Simulation summary

optB88-vdW gives cubic Sr₂CoMoO₆ in No. 225 (pressurized to 2 GPa) a net magnetic moment of 0.1 μB per atom.
GFN1-xTB (tight binding) predicts that zinc-blende AlP in F-43m (+3.38% shear strain between [110] and [001]) (remark: without LO-TO splitting) has a highest zone-center phonon frequency of 379 cm⁻¹. In experiments on unstrained AlP (F-43m), the zone-centre TO phonon is 13.2 THz.
GGA-PBE gives orthorhombic Mg₄CaO₅ in No. 71 (remark: doubtful) a lowest optical phonon at the zone centre (negative if imaginary) of -83.46 cm⁻¹.
r²SCAN predicts that trigonal AlYIn₂O₆ in No. 156 (pressurized to 9 GPa) has a volume of 11 Å³ per atom.
GFN1-xTB (tight binding) predicts that a sheet of MoS2 (-0.8% uniaxial strain in its plane, at right angles to a shortest lattice vector) has a lowest optical phonon at the zone centre (negative if imaginary) of 241.8 cm⁻¹.
r2SCAN+rVV10 gives hexagonal SiSn in No. 186 a formation energy of 0.2 eV per atom.
r2SCAN+rVV10 predicts that tetragonal WAs₂ (tungsten diarsenide) in No. 139 (remark: doubtful: it relaxed to a cell whose proportions differ from the given one's by over 8%) has a volume of 18 Å³ per atom.
DFT-LDA predicts that trigonal Zn₂SSe in No. 156 (under biaxial strain of +2% in the (0001) plane, other dimensions fixed) (remark: without LO-TO splitting) has a highest zone-center phonon frequency of 307 cm⁻¹.